Calculated properties

pristine Cu(111), S atom (in OS; bonded to O, and to 2 Cu of the surface) of reacted SOCl2 (split into OS (on Cu) and 2 × Cl (on Cu)), 1.14 nm⁻² coverage | r2SCAN ΔSCF on r2SCAN+rVV10 geometries (remark: other products may be lower) | E_B(S 2p3/2) (E_F = 0, calibrated to one experimental line): 162.19 eV